Calculated properties

* chalcopyrite-type BeSiP₂: r²SCAN volume 16.7 Å³ per atom
* Ba₃Zr₂O₇ (I4/mmm, tetragonal): HSE06 volume 15.9 Å³ per atom
* Sc₂Nb₂SnC₃ (101̄1) surface (P6₃/mmc, hexagonal): PBEsol surface energy 1.93 J/m²
* Te₈S (C2, monoclinic), temperature: 300: Boltzmann equation in r2SCAN+rVV10 mean lattice thermal conductivity at 300 K by the Boltzmann equation in r2SCAN 1.10 W/(m K), lattice thermal conductivity in its worst direction at 300 K by the Boltzmann equation in r2SCAN 0.79 W/(m K), ratio of the best direction's lattice thermal conductivity to the worst's at 300 K by the Boltzmann equation in r2SCAN 2.08, mean width of the phonons, as a share of their frequency, at 300 K by the Boltzmann equation in r2SCAN 2.45 %, share of the lattice thermal conductivity that is tunnelling between modes at 300 K by the Boltzmann equation in r2SCAN 7.81 %
* Ag₅Br₂Cl₄ (112̄0) surface (R3̄m, rhombohedral): r2SCAN+rVV10 work function 6.75 eV
* ScGaAlN₃ (Cc, monoclinic): r²SCAN bulk modulus 182 GPa
* Ti₄B₄CO (R3m, rhombohedral): phonons alone in r2SCAN, at 300 K mean free path of electrons at 300 K in r2SCAN 11.4 nm
* TaP (I4₁md, tetragonal), temperature: 300: Boltzmann equation in r2SCAN mean width of the phonons, as a share of their frequency, at 300 K by the Boltzmann equation in r2SCAN 0.14 %, share of the lattice thermal conductivity that is tunnelling between modes at 300 K by the Boltzmann equation in r2SCAN 0.17 %
* Pb₄Sn₂VSbO₁₃ (001) surface (P2₁, monoclinic): r²SCAN surface energy 0.95 J/m²
* Gd₂O₂Te (I4/mmm, tetragonal): r²SCAN formation energy -3.19 eV per atom
* AlSi₂C₂N (P6₃mc, hexagonal): r²SCAN density 3.24 g/cm³, energy above competing phases 35 meV/atom, cohesive energy 6.20 eV/atom
* BeCd₂ZnAs₈ (C222, orthorhombic), carriers: holes, per-atom: 0.1: r²SCAN superconducting temperature with 0.1 holes per atom in r2SCAN 14.3 K, superconducting temperature by anisotropic theory with 0.1 holes per atom in r2SCAN 14.2 K, electron-phonon coupling λ with 0.1 holes per atom in r2SCAN 1.52, logarithmic mean energy of the phonons that couple with 0.1 holes per atom in r2SCAN 9.5 meV
* ZrTi₂ (303̄1) surface (P6/mmm, hexagonal): r²SCAN surface energy 1.98 J/m²
* ZrO2-type SnO₂ (Pbca, orthorhombic): r²SCAN shear modulus 102 GPa, Young's modulus 262 GPa; vs measured: SnO2 (P42/mnm): shear modulus 101.7 GPa, Young's modulus 263 GPa (298 K)
* W₃Al (Fm3̄m, cubic): r²SCAN root-mean-square Fermi velocity 4.96 10⁵ m/s, plasma frequency along a 5.82 eV, plasma frequency along b 5.82 eV, plasma frequency along c 5.82 eV
* Zn₄Sn₂SeS₃Cl₈ (P2/c, monoclinic): r2SCAN+rVV10 formation energy -1.08 eV per atom
* SmBiV₂W₂O₁₂ (P2₁, monoclinic): r2SCAN+U density 7.70 g/cm³, energy above competing phases 43 meV/atom
* AgSi₄As₃ (P4̄3m, cubic), temperature: 300, grain: 50: Boltzmann equation in PET-MAD, on a structure that the potential relaxed and DFT didn't mean lattice thermal conductivity in grains of 50 nm at 300 K by the Boltzmann equation in a learned potential 1.78 W/(m K)
* CaY₃Te₄ (Pm3̄m, cubic): r2SCAN+rVV10 formation energy -1.62 eV per atom
* KZr11N12 (P-3m1): PBEsol phonon-limited resistivity at 300 K 31.7 μΩ cm
* TiTaVO₆ (P4̄2₁m, tetragonal): r²SCAN formation energy -3.08 eV per atom
* SrCa₂H₆ (P3̄m1, trigonal): HSE06+D3 volume 13.7 Å³ per atom
* Be₂PdS₃ (P4̄m2, tetragonal): HSE06 theoretical least direct gap 2.73 eV, density 3.88 g/cm³
* Cu₂Ti₃O₈ (C2/m, monoclinic): HSE06, on the structure from r2SCAN+U, of the electrons alone, at long wavelengths birefringence 0.273, refractive index 2.239